Compound, Case, Theory, Remark, Bader charge of the reacting Mo atom at the transition state [e], Bader charge of the reacting Cl atom at the transition state [e]
bare W(110), "reaction MoCl5 → MoCl4* + Cl* at a full inhibitor layer of benzotriazole (bound by benzotriazole → C6H5N3*; 2.0 per nm²), 1.48 nm² cell", r2SCAN+rVV10, "an unconfirmed saddle; the inhibitors move aside, over an unknown barrier", 1.01, -0.60